- ZrSiO4 [I41/amd], vacancy of O next to interstitial H, charge +1: DFT (r2SCAN) (remark: such values missed their lab check; the H fills the vacancy) ΔEB(O 1s) w.r.t. perfect bulk (initial-state approx., 1 atom, 4.2 Å from defect center) 0.61 eV
- monoclinic ZrO2, F_O–Ga_Zr complex, charge state 0, at the O site coordinated by 3 Zr at 2.05–2.16 Å: DFT (r2SCAN) (remark: such values missed their lab check) ΔEB(O 1s) w.r.t. perfect bulk (initial-state approx., 1 atom, 5.2 Å from defect center) 0.15 eV, ΔEB(O 1s) w.r.t. perfect bulk (initial-state approx., 1 atom, 5.3 Å from defect center) -0.14 eV
- monoclinic HfO2 [P21/c], Ca_Hf–N_O complex, charge state +3, at the O site coordinated by 3 Hf at 2.04–2.14 Å: DFT (r2SCAN) (remark: such values missed their lab check) ΔEB(O 1s) w.r.t. perfect bulk (initial-state approx., 1 atom, 1.3 Å from defect center) 3.09 eV, ΔEB(O 1s) w.r.t. perfect bulk (initial-state approx., 1 atom, 2.0 Å from defect center) 3.04 eV, ΔEB(O 1s) w.r.t. perfect bulk (initial-state approx., 1 atom, 2.5 Å from defect center) 0.11 eV, ΔEB(O 1s) w.r.t. perfect bulk (initial-state approx., 1 atom, 2.7 Å from defect center) 0.34 eV, initial-state O 1s BE shift vs. pristine bulk (one atom at 2.8 Å from the defect center, lower-valued of 2 distinct environments there) 0.53 eV, initial-state ΔEB(O 1s) w.r.t. perfect crystal (one atom at r = 2.8 Å from defect center, higher-valued of 2 site types at this r) 0.68 eV
- alpha-SnO [P4/nmm], Y on Sn's site next to Y on Sn's site, charge +2: DFT (r2SCAN) (remark: such values missed their lab check) O 1s ΔBE (initial state, defective minus perfect crystal, 3-atom average at 4.2 Å from the defect center) 0.12 eV, ΔEB(O 1s) w.r.t. perfect bulk (initial-state approx., 1 atom, 4.3 Å from defect center) 0.45 eV, ΔEB(O 1s) w.r.t. perfect bulk (initial-state approx., 1 atom, 4.9 Å from defect center) 0.13 eV, ΔEB(O 1s) w.r.t. perfect bulk (initial-state approx., 1 atom, 5.6 Å from defect center) 0.42 eV, ΔEB(O 1s) w.r.t. perfect bulk (initial-state approx., 1 atom, 6.5 Å from defect center) 0.45 eV
- bixbyite In2O3 [Ia-3], Ti on In's site next to a vacancy of In, charge -2, on the In site with 6 O at 2.18 Å and the In site with 6 O at 2.13 to 2.23 Å: DFT (r2SCAN) (remark: such values missed their lab check) ΔEB(O 1s) w.r.t. perfect bulk (initial-state approx., 1 atom, 3.2 Å from defect center) -0.73 eV, ΔEB(O 1s) w.r.t. perfect bulk (initial-state approx., 1 atom, 3.6 Å from defect center) -0.58 eV, O 1s ΔBE (initial state, defective minus perfect crystal, 2-atom average at 3.9 Å from the defect center) -1.59 eV
- HfZrO4 [Pc], Sr on Hf's site next to Ta on Hf's site, polar orthorhombic phase, Hf and Zr in alternate (001) planes, charge -1: DFT (r2SCAN) (remark: such values missed their lab check) initial-state ΔEB(O 1s) w.r.t. perfect crystal (avg. of 2 atoms at r = 3.2 Å from defect center, lower-valued of 2 site types at this r) -0.53 eV, initial-state ΔEB(O 1s) w.r.t. perfect crystal (one atom at r = 3.2 Å from defect center, higher-valued of 2 site types at this r) 0.06 eV, ΔEB(O 1s) w.r.t. perfect bulk (initial-state approx., 1 atom, 3.7 Å from defect center) 0.32 eV, ΔEB(O 1s) w.r.t. perfect bulk (initial-state approx., 1 atom, 3.8 Å from defect center) -0.08 eV, ΔEB(O 1s) w.r.t. perfect bulk (initial-state approx., 1 atom, 3.9 Å from defect center) 0.05 eV, ΔEB(O 1s) w.r.t. perfect bulk (initial-state approx., 1 atom, 4.0 Å from defect center) -0.57 eV
- rutile GeO2 [P42/mnm], As on Ge's site next to a vacancy of O, charge -1: DFT (r2SCAN) (remark: such values missed their lab check) O 1s ΔBE (initial state, defective minus perfect crystal, 4-atom average at 2.3 Å from the defect center) -0.69 eV, Ge 2p ΔBE (initial state, defective minus perfect crystal, 2-atom average at 2.5 Å from the defect center) -0.59 eV, ΔEB(O 1s) w.r.t. perfect bulk (initial-state approx., 1 atom, 2.9 Å from defect center) -0.06 eV, O 1s ΔBE (initial state, defective minus perfect crystal, 2-atom average at 3.0 Å from the defect center) -0.42 eV, Ge 2p ΔBE (initial state, defective minus perfect crystal, 2-atom average at 3.1 Å from the defect center) -0.47 eV, O 1s ΔBE (initial state, defective minus perfect crystal, 4-atom average at 3.2 Å from the defect center) -0.27 eV
- HfSiO4 [I41/amd], F on O's site next to N on O's site, charge 0: DFT (r2SCAN) (remark: such values missed their lab check) ΔEB(O 1s) w.r.t. perfect bulk (initial-state approx., 1 atom, 5.0 Å from defect center) 0.14 eV, initial-state O 1s BE shift vs. pristine bulk (one atom at 5.4 Å from the defect center, lower-valued of 2 distinct environments there) -0.24 eV, initial-state ΔEB(O 1s) w.r.t. perfect crystal (one atom at r = 5.4 Å from defect center, higher-valued of 2 site types at this r) 0.31 eV
- monoclinic Ga2O3, Be_Ga–C_O complex, defect charge +3, 6-fold Ga site (Ga–O 1.94–2.07 Å) and 4-fold O site (O–Ga 1.87–2.07 Å): DFT (r2SCAN) (remark: such values missed their lab check) O 1s ΔBE (initial state, defective minus perfect crystal, 2-atom average at 1.9 Å from the defect center) 2.71 eV, O 1s ΔBE (initial state, defective minus perfect crystal, 2-atom average at 2.0 Å from the defect center) 1.35 eV, ΔEB(O 1s) w.r.t. perfect bulk (initial-state approx., 1 atom, 2.4 Å from defect center) 0.93 eV, ΔEB(O 1s) w.r.t. perfect bulk (initial-state approx., 1 atom, 3.1 Å from defect center) 1.50 eV, ΔEB(O 1s) w.r.t. perfect bulk (initial-state approx., 1 atom, 3.5 Å from defect center) 1.50 eV, ΔEB(O 1s) w.r.t. perfect bulk (initial-state approx., 1 atom, 3.6 Å from defect center) 0.62 eV
- rock-salt MgO, B_Mg–N_O complex, defect charge of -2: DFT (r2SCAN) (remark: such values missed their lab check) O 1s ΔBE (initial state, defective minus perfect crystal, 4-atom average at 2.8 Å from the defect center) -1.69 eV, O 1s ΔBE (initial state, defective minus perfect crystal, 4-atom average at 3.5 Å from the defect center) -0.62 eV, ΔEB(O 1s) w.r.t. perfect bulk (initial-state approx., 1 atom, 3.8 Å from defect center) -1.69 eV